Calculated properties

When a cadmium substitutional on tungsten in trirutile WV2O6 (1 out of 4) is calculated with r2SCAN meta-GGA (remark: doubtful: it includes the strain energy of another functional's geometry), the energy of substitution is 2.8 eV.
When a tantalum substitutional on titanium in Ti2MoBi (P4/mmm, no. 123) (1 out of 16) is calculated with SG4 (remark: doubtful: it includes the strain energy of another functional's geometry), the energy of substitution is 0.8 eV.
We ran r2SCAN meta-GGA on an aluminum substitutional on germanium in K2Cu2GeS4 (P2/c, no. 13) (1 out of 4) and found that its energy of substitution is -1.8 eV.
When a germanium substitutional on antimony (next to 1 Ga and 3 In) in In2Ga6As5Sb3 (P3m1, no. 156) (1 out of 9) is calculated with vdW-DF-C09 (remark: doubtful: it includes the strain energy of another functional's geometry), the energy of substitution is 0.0 eV.
We ran HSE06 hybrid DFT on a calcium substitutional on barium in BaIrGe (P2_13, no. 198) (1 out of 8) and found that its energy of substitution is 0.0 eV.
We ran PET-OMat-S (machine-learned potential) on an iron substitutional on aluminum (next to 6 Al, 3 Co, 2 Rh and 3 Ru) in RuRhCoAl3 (P3m1, no. 156) (1 out of 18) and found that its energy of substitution is 1.7 eV.
When a phosphorus substitutional on selenium in BeSe (P4/nmm, no. 129) (1 out of 16) is calculated with r²SCAN+D4 (remark: doubtful: it includes the strain energy of another functional's geometry), the energy of substitution is 2.7 eV.
We ran SevenNet-0 (machine-learned potential) on a cadmium substitutional on bismuth (site 1 of 3) in AgBi3S5 (C2/m, no. 12) (1 out of 18) and found that its energy of substitution is -0.3 eV.